Simulation summary

Task: estimate the r2SCAN+rVV10 result for a polar Pca2_1 Hf0.5Zr0.5O2(001) slab between the (110) faces of two tungsten electrodes shorted together (10 cation planes thick, ordered alloy, bcc W strained to fit the film, abrupt single-domain model, polarization counted from cubic fluorite, at the interface that the polarization points away from) (remark: not checked against measurements).
Answer: number of contacts from film Hf to electrode W, normalized by interface area 15.1 per nm², d_min(Hf_film–W_electrode) 2.95 Å and interatomic distance averaged over Hf(film)···W(electrode) contacts 3.52 Å